Computed values

| formula | space group | system | functional | remark | result | lab value |
|---|---|---|---|---|---|---|
| Cd4Zn3S6Se | R3m | at 4 GPa | r2SCAN0 | - | computed E_gap 2.83 eV | - |
| PtAu2Zn | I-4m2, No. 119 | - | r2SCAN+rVV10 | - | D(E) averaged from about 0.2 eV below to about 0.2 eV above EF 0.231 states/eV per atom; mean Fermi speed 11.14 10⁵ m/s | - |
| AuGaTe2 | I-42d, No. 122 | - | r²SCAN | without LO-TO splitting | ω_max(Γ) 199 1/cm | - |
| HgZnSn2P4 | I-4 | - | r²SCAN | - | lowest zone-centre optic mode frequency (negative when imaginary) 54.26 1/cm | - |
| Tl2NiBr5 | I4mm, No. 107 | - | PBE0 | - | net spin moment 0.12 μB per atom | - |
| Mg3HgRhNi | C2, No. 5 | - | PET-OMat-S (machine-learned potential) | - | GH 26.16 GPa; Young's modulus (Voigt–Reuss–Hill average) 67.40 GPa; highest zone-center phonon frequency of the computed cell 309.2 1/cm; mixing enthalpy with respect to I422 Mg4RhNi and I422 Hg4RhNi -46.64 meV/atom; Poisson's ratio from the Hill-averaged bulk and shear moduli 0.288; polycrystalline longitudinal elastic wave velocity vl 3.655 km/s | - |
| TaWSe2Te2 | P3m1 | -0.5% biaxial strain in the (0001) plane | r2SCAN+rVV10 | - | cell parameter a 3.474 Å; cell parameter along the c axis 13.65 Å; theoretical density 9.057 g/cm3; mean distance to the closest neighbouring atom 2.627 Å; d_min(Se–first shell) 2.559 Å; longest Se bond length in the first coordination shell 2.574 Å | - |
| hexagonal close-packed Sr | - | - | r²SCAN | - | elastic stiffness constant C13 3.92 GPa; elastic stiffness constant C33 30.04 GPa; elastic stiffness constant C44 5.68 GPa; Poisson's ratio from the Hill-averaged bulk and shear moduli 0.263; polycrystalline longitudinal elastic wave velocity vl 2.876 km/s; polycrystalline transverse sound velocity 1.632 km/s | Sr (Fm-3m): transverse speed of sound = 1520 m/s; Sr (fcc, Fm-3m): Poisson's ratio = 0.28 (polycrystal); Sr (α (Cu type, fcc), Fm-3m): longitudinal speed of sound = 2780 m/s |
| TlInBi2S4 | R-3m, No. 166 | (1,1) superlattice | PET-OMat-S (machine-learned potential) | - | formation energy from the elements -0.39 eV per atom | - |
| α-Bi2O3 | P21/c | +1.6% biaxial strain in the (001) plane, other dimensions held | GGA-PBEsol | - | strain-induced change in total energy 3.602 meV/atom; average in-plane stress (tensile positive) 2.076 GPa | - |
| Ge6SSeTe4 | P3m1, No. 156 | - | rMS-RPBEl | - | hole conductivity effective mass (directional harmonic mean) 0.344 m_e | - |
| Sr2Ca4Te3Se3 | C2/m, No. 12 | - | DD-r2SCANH | - | computed E_gap 3.17 eV | - |
| Mg3TiRh4 | R-3m, No. 166 | - | PET-MAD-S 1.6 (machine-learned potential) | - | bulk elastic modulus 139 GPa | - |
| Mg2Pd3Sb | P-3m1, No. 164 | (0001) biaxial strain, ε = +2.4% | r²SCAN | - | cell parameter a 4.655 Å; cell parameter along the c axis 5.467 Å; theoretical density 7.923 g/cm3; mean distance to the closest neighbouring atom 2.715 Å; d_min(Mg–first shell) 2.706 Å; longest Mg bond length in the first coordination shell 3.266 Å | - |
| LiCo2IO6 | R3 | - | WC | doubtful: the gap is so narrow that the bands may be crossed or inverted | computed E_gap 0.14 eV | - |
| CaMg2Ag2 | I4/mmm | - | PET-OMat-S (machine-learned potential) | - | average volume per atom 23.8 A^3/atom | - |